Simulation summary

With RPBE//rev-vdW-DF2, we obtain for the reaction Ru(chd)(CO)3* → Ru(cyclo[CH2CHCHCHCHCH])(CO)3* + H* on Ru(10-15) precovered with 5.9 NH per nm² (1.69 nm² cell, chd: 1,3-cyclohexadiene) (remark: the layer rearranges into a higher form than its reference, and a lower one may exist; the search may have missed a lower arrangement of the layer; the clean surface was searched harder than the layer; DFT didn't follow the whole path; it binds differently on the clean surface) a ΔE_a,app (covered − clean), with gas-phase reference states of 1.40 eV. With optB88-vdW//rev-vdW-DF2, we obtain for HCOOH* dissociating to CHOH* + O* on Rh(111) at 2.5 Me-amd/nm² (1.57 nm² cell, Me-amd: N,N'-dimethylacetamidinate) (remark: the same calculation in rev-vdW-DF2 missed its lab check on clean surfaces' barriers; the barrier may be too high, as the path starts above the reactants' lowest state; the clean surface's value is doubtful; the clean surface's cell may differ in width) a ΔE_a,app (covered − clean), with gas-phase reference states of -0.16 eV.